{"formula": "H3PO4-facilitated splitting of the Si–N linkage of Si(OH)3-NHSi(NH2)3 (a molecular model of silicon nitride) by water in aqueous media", "case": "3 additional explicit waters, etchant concentration 1 mol/L, associative mechanism, alternative to the lowest-energy path located", "xc": "LC-ωPBE-D3(BJ)/SMD//B3LYP-D4", "remark": "this method missed its lab check; ωB97M-V's Si-N barriers are far below those from measured etch rates", "effective activation Gibbs energy at 25 °C (maximum rise above the lowest preceding minimum, reactants included) [kJ/mol]": 73.9}
{"formula": "initially clean rutile GeO2(110) with 0.9 adsorbed HCl molecules per nm²", "case": "1.07 nm^2 surface supercell", "xc": "rev-vdW-DF2//r2SCAN+rVV10", "remark": "sensitive to the slab's thickness", "change in the vacuum level from the unmodified surface, with potentials aligned deep in the slab [eV]": -0.12}
{"formula": "the reaction CH3CH(CH3)OH* → CH3CH(CH3)O* + H* on Pt(111)", "xc": "harmonic transition-state theory on r2SCAN+rVV10//rev-vdW-DF2", "remark": "the same calculation in rev-vdW-DF2 missed its lab check on barriers", "log10 of the forward rate constant in s⁻¹ at 200 °C": 5.3, "log10 of the forward rate constant in s⁻¹ at 300 °C": 6.5, "log10 of the forward rate constant in s⁻¹ at 400 °C": 7.3, "log10 k_b (s⁻¹ per site, unit coverages) at 300 °C": 7.0, "log10 of the fraction of gas-phase collisions with the surface that lead to reaction at 300 °C": -2.0}
{"formula": "the gas-phase reaction MgCpMe → MgCp + Me", "xc": "a collision-limit estimate on CCSD(T)//PBE0-D3(BJ)", "remark": "not checked against measurements", "log10 k_∞ (s⁻¹), upper bound, 200 °C": -12.6, "log10 k_∞ (s⁻¹), upper bound, 300 °C": -7.4, "log10 k_∞ (s⁻¹), upper bound, 400 °C": -3.7}
{"formula": "2H-MoTe2 (space group P63/mmc) with I replacing 1% of the Te atoms (2.6×10²⁰ cm⁻³)", "case": "bulk, neutral dopants in a periodic supercell, pristine r2SCAN+rVV10 lattice constants, 3m site symmetry", "xc": "r2SCAN+rVV10", "remark": "not checked against measurements", "mean NN distance d_NN of I [Å]": 2.755, "displacement of the I atom from its ideal lattice site [Å]": 0.05, "average first-shell distance around the replaced atom in the undoped lattice [Å]": 2.722}
{"formula": "bare θ-TaN(0001), ending in Ta", "case": "C atom (in C6MoO6; bonded to O and Mo; one of 2 alike) of reacted Mo(CO)6 (split into C5MoO5 (on Ta) and CO (on Ta)), coverage 1.12 per nm²", "xc": "r2SCAN ΔSCF on r2SCAN+rVV10 geometries", "remark": "not checked against measurements; the surface is metastable, as it has a lower form; other products may be lower", "C 1s core-level shift (work function of the adsorbate-free surface added) with respect to C bound to O and Mo in gaseous molybdenum hexacarbonyl [eV]": -2.63, "initial-state part of the C 1s shift (relative to C bonded to O and Mo in gaseous hexacarbonylmolybdenum, after adding the adsorbate-free surface's work function) [eV]": 0.22, "final-state (screening) part of the C 1s shift (relative to C bonded to O and Mo in gaseous hexacarbonylmolybdenum, after adding the adsorbate-free surface's work function) [eV]": -2.85}
{"formula": "Ir/TaN/Ir via interface, fcc Ir(111) on both sides, with 7 atomic planes of N-terminated rock-salt TaN(111)", "case": "bottom-up layer order, 4:3:4 surface meshes in the common cell, largest strain 0.7%, in-plane misorientation of close-packed rows 30° between layers 1 and 2 and 30° between layers 2 and 3, crystal axes of the two leads aligned", "xc": "PBEsol + spin-orbit coupling + Landauer transport", "remark": "the same calculation in r2SCAN missed its lab check on sharp joins of pure metals; an idealized interface; a layer is distorted or partly rebuilt", "resistance-area product [fΩ m²]": 28.5, "electron reflection coefficient R (mean) [%]": 98.1, "Landauer conductance per unit cross-sectional area [×10¹⁵ S/m²]": 0.03446}
{"formula": "ligand-exchange equilibrium [TaO(OH)3(H2O)2] + C5H9NO4 ⇌ [Ta(C5H8NO4)(OH)4(H2O)] + H2O in water", "case": "ligand, in any protonation state: L-glutamate", "xc": "ωB97M-V/SMD//B3LYP-D4 with no outer waters", "remark": "not checked against measurements, and ωB97M-V/SMD's mean absolute error on binding constants is 9.3 log units", "decadic logarithm of K_eq at 25 °C": 3.5, "standard free energy of reaction (ΔG°_r, 25 °C) [kJ/mol]": -20.0}
{"formula": "a-In–Ga–Zn–O with cation ratio In:Ga:Zn = 2:1:3", "case": "O atom (bonded to 3 In and 1 Zn; 3.17 Å from the defect) at an O vacancy holding one H (charge +1; as H on metal; the missing O was bonded to 3 In and 1 Zn; nearest metals In at 2.0 Å, Zn at 2.3 Å, In at 2.4 Å, In at 2.5 Å and Zn at 2.8 Å)", "xc": "r2SCAN", "remark": "not checked against measurements; a learned potential made the glass; without the cell's charged background, about 0.2 eV higher per unit of positive charge; with the core hole its sign may differ", "O 1s binding energy shift without final-state effects, relative to the O average in the defect-free film [eV]": 0.26, "initial-state contribution to the O 1s binding energy shift, referenced to the same atom with no defect present [eV]": -0.03}
{"formula": "fully strained Si0.5Ge0.5 on Si(001)", "case": "Si atom (bonded to 2 Si at 2.35 to 2.61 Å and 2 Ge at 2.40 to 2.48 Å; 2.0 Å from the defect's centre; 4.6 Å into the Si0.5Ge0.5 from the interface) at a Si vacancy (charge -2; 3.5 Å into the Si0.5Ge0.5 from the interface) in a stack", "xc": "HSE06 ΔSCF", "remark": "atoms' shifts narrowly missed their lab check; one small model of the interface; the frozen core made Si's shifts 12% too large in test molecules", "Si 2p BE shift (reference: mean line position inside defect-free Si0.5Ge0.5) [eV]": -0.70}
{"formula": "N_Si associated with H near the interface between SiO2 and Si(001), model 2", "case": "within non-crystalline SiO2, 0.8 Å from interface no. 1", "xc": "HSE06", "remark": "one site in one model; its rebonding leaves an atom further out short of a bond; its depth differs with its charge; this method missed its lab check", "isotropic 29Si hyperfine parameter at the most spin-polarized atom in charge state +1 [MHz]": -427.4}
{"formula": "zinc-blende GaAs", "sg": "F-43m", "case": "Sn on Ga's site next to a vacancy of As, charge +1, spin 1/2, about Cs symmetry", "xc": "PBEsol on HSE06 geometries", "remark": "this charge is never the stable one", "total spin-up minus spin-down population of the As atoms [electrons]": 0.38, "total spin-up minus spin-down population of the Ga atoms [electrons]": 0.53, "total spin-up minus spin-down population of the Sn atoms [electrons]": 0.09}